| Compound | Symmetry | Case | Theory | Remark | Result |
|---|---|---|---|---|---|
| cubic Y₂O₃ | Ia3̄ | Al–vacancy complex (Al_Y–Va_O), charge +2, on the Y site with 6 O at 2.25 to 2.33 Å, atom: Al with 4 O at 1.82 to 1.85 Å, part of the defect | HSE06 ΔSCF on r2SCAN geometries | such values missed their lab check, which had only other elements | ΔEB(Al 2p) relative to Al_Y (q = 0) 0.47 eV |
| Rh | Fm3̄m | substitutional Ti, periodic simulation cell of 108 sites | r²SCAN | - | Ti magnetic moment 0.00 μ_B |
| Ge on Si's site near the interface of SiO2 on Si0.75Ge0.25(001) strained to Si | - | distance to interface 2 = 1.8 Å, in a-SiO₂, O coordination number 4 | HSE06 | one site in one model; shallow levels aren't counted | charge state with the lowest formation energy at every Fermi level in the Si₀.₇₅Ge₀.₂₅ gap 0.00 e |
| Si₀.₅Ge₀.₅(100)-(2×1), each dimer atom carrying one H, after 2.4 HCl per nm² have adsorbed | - | reaction HCl(g) → HCl(surface, split or whole), lateral cell area of 1.23 nm² | RPBE//r2SCAN+rVV10 | r2SCAN+rVV10 missed its lab check on metals; a rebuilt layer, which a real surface needn't reach; one random arrangement of the alloy | integral reaction energy at this coverage, averaged from zero coverage -0.55 eV; incremental reaction energy, averaged from 1.6 per nm² up to this coverage -0.76 eV |
| GeCl₄ + GeH₃ → GeCl₃ + GeH₃Cl (abstraction, gas phase) | - | - | PBE0-D3(BJ)//ωB97X-D3(BJ) | - | heat of reaction ΔH at 298 K -29.6 kJ mol⁻¹ |
| bare θ-TaN(0001), ending in Ta | - | Hf atom (in Cl2Hf; bonded to 2 Cl, and to 3 Ta of the surface) of reacted HfCl4 (split into Cl2Hf (on Ta) and 2 × Cl (on Ta)), coverage 1.12 per nm² | PBEsol ΔSCF on r2SCAN+rVV10 geometries | not checked against measurements; the surface is metastable, as it has a lower form; other products may be lower; less sure for a transition metal in a compound | work-function-corrected Hf 4f7/2 binding energy shift vs. Hf with 4 bonded Cl neighbours in HfCl₄ vapour (Φ of the adsorbate-free surface added) -3.98 eV |
| substitutional B at the Ti site 0.4 Å below the Si/Ti-terminated TiSi(210) surface | - | axes b < c < a, B relaxes off the site | r2SCAN+rVV10 on rescaled rev-vdW-DF2 geometries | the same calculation in rev-vdW-DF2 missed its lab check on pure metals | B-on-Ti defect formation energy E_f (chemical potentials: gas-phase BH₃ − 3/2 H₂ for B, elemental solid for Ti) 1.58 eV; E_segr from a like site at 5.1 Å depth to this site (negative if exothermic) -1.49 eV |
| EtOH adsorbed on Si(111), with one F on each top Si atom | - | intact molecule, surface coverage 0.87 nm^-2 | rev-vdW-DF2//r2SCAN+rVV10 | not checked against measurements; an idealized termination | adsorption energy, defined as E(adsorbate/surface) − E(surface) − E(free adsorbate) -0.33 eV |
| ordered Hf₀.₅Zr₀.₅O₂ | Pc | F–La complex (F_O–La_Hf), polar orthorhombic phase, Hf and Zr in alternate (001) planes, charge -1, spin 1/2, on the O site with 1 Hf and 2 Zr at a mean 2.11 Å, about C1 symmetry, nucleus: Zr with 7 O at 2.07 to 2.21 Å, 3.31 Å from the atom with the most spin | HSE06 | hardly checked against measurements for such a metal; the orbital term is left out, and may be large; the isotropic part lacks core polarization | ⁹¹Zr dipolar hyperfine term T (A∥ = a_iso + 2T) -3.15 MHz |
| clean AlN(11-20) | - | neutral Be atom on Al's site, 1.07 nm² cell | RPBE//r2SCAN+rVV10 | r2SCAN+rVV10 missed its lab check; includes a rearrangement of the surface | fifth-to-first-layer segregation energy, negative if favourable -1.16 eV; segregation energy from the fifth atomic layer to the second atomic layer (negative if favourable) -0.29 eV; energy change on moving the atom from the fifth to the third atomic layer, negative if favourable 0.03 eV; segregation energy from the fifth atomic layer to the fourth atomic layer (negative if favourable) -0.10 eV |
| Si-terminated hexagonal MoSi₂(101̄1) surface with one Si atom 4.5 Å below it replaced by Hf | - | - | rev-vdW-DF2 | - | height of Hf relative to the top atomic plane of the clean surface -4.48 Å; off-centre displacement of the hafnium atom 0.08 Å; Hf–Mo NN distance 2.67 Å; Hf–Si NN distance 2.69 Å; net Bader charge of Hf 1.18 e; maximum host-atom displacement 0.20 Å |
| rearranged amorphous Si₃N₄ with F and NH | - | one impact of a neutral 50 eV Ar atom, incident at 55° from the normal, on a line that passes 0.90 Å from H 0.7 Å above the top and 0.89 Å from N at the top, slab at 0 K | PBEsol on r2SCAN geometries | not checked against measurements; one trajectory, not a mean; a learned potential made the glass | post-impact energy of the relaxed slab and all species leaving it, kinetic energy excluded, with respect to the original slab and the isolated projectile 6.86 eV |